Simulation summary

* InGaZnO4 (amorphous, quench rate = 270 K/ps), O atom (bonded to 1 In and 2 Ga at 1.83 to 2.07 Å), pristine, quenched model 5: LAK on r2SCAN geometries (remark: such values missed their lab check; a learned potential made the glass) quadrupole coupling C_Q of ¹⁷O 4.23 MHz